First-principles data

Crystal  Symmetry  System  Method  Result
ordered Mg₂Sc₃Hf₀.₅Zr₀.₅  I4/mmm  -  hybrid DFT (HSE06)  V/N 24 Å3/atom
copper indium ditelluride (CuInTe₂)  I-42d  S_Te center, 1 in 16  DFT (r2SCAN)  unit-cell edge length a 6.198 Å; c-axis lattice parameter 12.36 Å; doped-site bond distance d_avg, averaged over the 4 nearest neighbours 2.441 Å; change in average atomic volume -2.100 %